With PET-MAD-S 1.6 (machine-learned potential), we obtain for neutral antisite Sb on the In sublattice (Sb_In) (site 5 of 6) in In6GaSb7 [P1] (28-atom supercell, referenced to the pure elements) a defect formation energy of 1.5 eV.